freestanding (100)-oriented antipolar Pbca HfO<sub>2</sub> thin film with a thickness of 6 cation layers, indexed using lattice parameters 10.0, 5.2 and 5.0 Å, applied biaxial strain of -1.5%, nothing adsorbed by r²SCAN+rVV10 (remark: the same calculation in HSE06 missed its lab check; the k-mesh can miss a band edge) => bulk-referenced ionization potential on the side with the higher vacuum level 8.19 eV, ionization energy from the bulk VBM at the surface with the lower vacuum level 7.85 eV
a free-standing (110) film of 6 cation layers cut from tetragonal (P42/nmc) ZrO2, indexed on a 3.6 × 3.6 × 5.2 Å cell, with 1 HF taken up on each face per 26 Å² cell by one-shot HSE06 on r²SCAN+rVV10 orbitals and geometries (remark: this method missed its lab check; it may have no barrier to the lower form; sensitive to the arrangement of H; only metastable; the k-mesh can miss a band edge) => mean bulk-based ionization potential (IP) of the top and bottom surfaces 8.77 eV
t-Hf<sub>0.5</sub>Zr<sub>0.5</sub>O<sub>2</sub> (001) slab in vacuum (P42/nmc, 6 cation layers), indexing cell: 3.6 × 3.6 × 5.2 Å, cation order: alternating Hf/Zr planes, biaxial strain: -3%, adsorbates: none by HSE06 on r²SCAN+rVV10 geometries (remark: this method missed its lab check; the k-mesh can miss a band edge) => mean bulk-based ionization potential (IP) of the top and bottom surfaces 8.93 eV
free-standing (100)-cut membrane of rutile-structured TiO<sub>2</sub> (P42/mnm) comprising 6 cationic layers, in-plane lattice: relaxed, reference area: as cut, surfaces: bare by one-shot HSE06 on r²SCAN+rVV10 orbitals and geometries (remark: this method missed its lab check; the k-mesh can miss a band edge) => mean bulk-based ionization potential (IP) of the top and bottom surfaces 8.43 eV